Computed values

| Formula | Space group | Method | V/N [Å^3/atom] |
|---|---|---|---|
| BaHf2O6Sr | R3 | SevenNet-l3i5 (machine-learned potential) | 15.8 |